Computed values

Compound  Case  Method  Remark  Thermodynamically stable charge state for all Fermi levels in the In0.5Ga0.5As gap [e]
an O vacancy near the interface of Al2O3 on In0.5Ga0.5As(110)  5.5 Å into the amorphous Al2O3 from interface 2, the lower (110) face of In0.5Ga0.5As against Al2O3, at a site bonded to 3 Al  TASK  one site in one model; shallow levels aren't counted  0.00
V_As near the interface of coherently strained In0.5Ga0.5As on InP(001)  6.6 Å into the In0.5Ga0.5As from interface 1, at a site bonded to 2 Ga + 2 In  HSE06 hybrid DFT  one site in one model; shallow levels aren't counted  1